First-principles data

formula	symmetry	functional	incompressibility [GPa]
rhombohedral Sr3Pt7B2	R-3m	r²SCAN	139